Calculated properties

Ag2CdSiSe2S2 (C2), Eu on Cd's site, in the growth that favours it most
functional: r2SCAN with HSE06 band edges
remark: further charges may be stable
formation energy with Fermi level in mid gap: 0.81 eV

PtLa2BaO5 (P4/mbm, No. 127), Mg replacing La, under the most favorable growth conditions for the defect
functional: r2SCAN with HSE06 band edges
remark: further charges may be stable
formation energy with Fermi level in mid gap: 0.67 eV